Computed values

When trigonal In$_{3}$BN$_{3}$P (P3m1) (biaxial ε$_{∥}$ = +2%, (11$\bar{2}$0) plane) is calculated with N12, the calculated band gap E$_{g}$ is 0.00 eV. When MgAgZn2 (I4/mmm) is calculated with HSE12, the cell volume per atom is 16.6 Å³/atom. We ran r2SCAN on BaSrAl3GaO8 (P3) and found that its ΔE$_{f}$ is -3.11 eV/atom. When monoclinic Fr$_{2}$K$_{3}$I$_{2}$Br$_{3}$ (C2/m) is calculated with PBEsol, the CBM effective mass is 0.34 m0. We ran SOGGA on monoclinic Hf$_{2}$SnPbO$_{8}$ (C2) and found that its ⟨ε$_{∞}$⟩ is 5.719 and its isotropically averaged refractive index n(λ → ∞) is 2.392. When tetragonal Mo$_{2}$AlRh (P4/mmm) is calculated with LDA, the average DOS within approximately ±0.2 eV of the Fermi level is 0.589 states/eV per atom and the avg. Fermi velocity v$_{F}$ is 3.455 10⁵ m/s. When monoclinic ordered Sr$_{3}$As$_{0.5}$P$_{1.5}$ (Cm) is calculated with PET-MAD-S 1.6 (machine-learned potential) (remark: doubtful: it relaxed to a cell whose proportions differ from the given one's by over 8%), the shear sound speed (polycrystalline) is 2.198 km/s and the elastic-constant Debye temperature T$_{D}$ is 230.1 K. We ran PBEsol on tetragonal Y$_{3}$O$_{4}$Br (P4/mmm) and found that its calculated minimum vertical band gap is 2.015 eV. When LaYCuZn (F-43m) is calculated with mBEEF, the average DOS within approximately ±0.2 eV of the Fermi level is 0.706 states/eV per atom and the avg. Fermi velocity v$_{F}$ is 4.297 10⁵ m/s. When monoclinic W$_{2}$GaC (Cm) is calculated with SG4, the average DOS within approximately ±0.4 eV of the Fermi level is 0.576 states/eV per atom. When tetragonal NaAlSe$_{2}$ (I$\bar{4}$2d) is calculated with r2SCAN, the lattice parameter a is 6.598 Å, the c-axis lattice parameter is 9.616 Å, the density ρ is 3.298 g cm⁻³, the average nearest-neighbor distance ⟨d$_{NN}$⟩ is 2.517 Å and the mean nearest-neighbour (NN) distance of sodium for a coordination number of 4 is 2.897 Å. We ran HSE06 on MgGa (R-3m) and found that its average DOS within approximately ±0.2 eV of the Fermi level is 0.346 states/eV per atom and its avg. Fermi velocity v$_{F}$ is 11.86 10⁵ m/s.